r2SCAN meta-GGA gives Li2AcBSe2S2 (Fmm2, no. 42) a static dielectric constant of 11.
DFT (PBEsol) predicts that In3Ga2Al2N7 (indium gallium aluminum nitride) (I-4m2, no. 119) (remark: doubtful) has a static dielectric constant of 12.
r2SCAN meta-GGA gives RbAsCl3F (P1, no. 1) a static dielectric constant of 9.
r2SCAN meta-GGA predicts that BaSrLa2Se6 (Cm) has a static dielectric constant of 11.